Calculated properties

| compound | symmetry | method | ionization potential [eV] |
|---|---|---|---|
| (11-1) Cs2SiS3 surface | C2/m, No. 12 | r2SCAN | 4.24 |